Simulation summary

Q: What does rev-vdW-DF2 give for Ru(CH2CHCHCH2)(PhEt) adsorbed on Ru(10-15) (PhEt: ethylbenzene)?
A: The shortest ruthenium-ruthenium bond from adsorbate to surface is 2.64 Å, the minimum adsorbate–surface C–Ru distance is 2.13 Å, the minimum adsorbate–surface H–Ru distance is 2.00 Å, the longest C–C bond in the adsorbed species is 1.54 Å and the longest intra-adsorbate Ru-C bond length is 2.28 Å.